Computed values

Pt, (111) film, about 9 Å thick, with Ru for the outermost Pt by DFT-PBE → mean distance to the nearest neighbour 2.676 Å, height between the outermost atoms 6.613 Å, distance from a replaced site to the nearest atom of the rest of the film 2.676 Å
Ruddlesden-Popper Ba2RuO4 by DFT-PBE → volume 16 Å³/atom
LiAlO2 in P41212, (001) surface, 4.7 Å film by DFT-PBEsol → electron affinity 2.6 eV
BiSbN2F2 in C2/c, neutral antimony vacancy (VSb), 24-site supercell, all Δμ = 0 relative to the elemental phases by PBE+D3 (remark: doubtful: it includes the strain energy of another functional's geometry) → formation energy 8.1 eV